Computed values

The Ta interstitial in m-HfO$_{2}$ (charge 0, spin 1/2, about C1 symmetry, nucleus: Hf with 7 O at 2.07 to 2.30 Å and 1 Ta at 2.60 Å, 2.6 Å from the atom with the most spin) was studied in DD-PBE0 on HSE06 geometries, where its integrated spin magnetization in the atom's Voronoi volume equals 0.084 electrons. Within HSE06, a complex of antisite Si on the C sublattice and a C vacancy in 4H-CSi (4H polytype, charge +1, spin 1/2, on the quasi-cubic site of C and the quasi-cubic site of C, about C1 symmetry, nucleus: Si with 2 C at 1.89 Å and 2 Si at 2.20 to 2.56 Å, 3.2 Å from the atom with the most spin) is found to have an integrated spin magnetization in the atom's Voronoi volume of 0.108 electrons, a l = 0 projected spin population in the atom's PAW sphere of 0.021 electrons, a local p-channel spin population (PAW-sphere projection) of 0.028 electrons and a N$_{d}$↑ − N$_{d}$↓ in the atom's PAW sphere of 0.014 electrons. A complex of a F-for-O substitution and a Si vacancy in sinoite (N$_{2}$OSi$_{2}$) (charge -2, spin 1/2, about C1 symmetry, nucleus: Si with 1 O at 1.63 Å and 3 N at 1.68 to 1.76 Å, 1.68 Å from the atom with the most spin, mean of 2 alike) was studied in r2SCAN on HSE06 geometries, where its integrated spin magnetization in the atom's Voronoi volume equals 0.003 electrons. A Hf vacancy in zircon-type HfO$_{4}$Si (charge -3, spin 1/2, about Cs symmetry, nucleus: Hf with 8 O at 1.96 to 2.36 Å, 2.35 Å from the atom with the most spin) was studied in DD-PBE0 on HSE06 geometries (remark: this charge is never the stable one), where its integrated spin magnetization in the atom's Voronoi volume equals -0.008 electrons.